formula & functional & remark & Ir-I bond length to the leaving ligand in the reactant [Å] & overall Wiberg-Mayer bond order between the leaving ligand and the rest of the complex & relaxed force constant of the bond that breaks [N/m] & Bader fragment charge of the leaving ligand before dissociation [e] & D$_{e}$ to unrelaxed fragments [kJ mol⁻¹] \\
\hline
gas-phase reaction IrI2 → IrI + I & PBE0-D3(BJ) & spin-orbit coupling is treated only roughly & 2.481 & 0.98 & 221 & -0.16 & 322 \\